Q: What does r2SCAN+rVV10 give for a 5-atom Fe cluster on TiN(111) capped by 1 ML F occupying the N sites of the following layer (energetically preferred flat adsorption geometry) (remark: an idealized termination)?
A: The minimum Fe-Fe interatomic distance in the cluster is 2.23 Å, the shortest adsorbate–F(surface) distance is 2.19 Å, the net atomic charge summed over the cluster, Bader method is 1.03 e, the cluster-projected net spin moment, Hirshfeld scheme is 16.8 μB and the cluster–substrate binding energy excluding the relaxation of the detached cluster (positive = bound) is 1.46 eV.